According to AM05, BaAu3Si [Pm-3m] has a V/N of 23.7 Å³ per atom.

According to hybrid DFT (HSE06), SnCSi [P3m1, trigonal] (remark: without LO-TO splitting) has a highest-frequency Γ mode without LO–TO splitting of 687 cm⁻¹.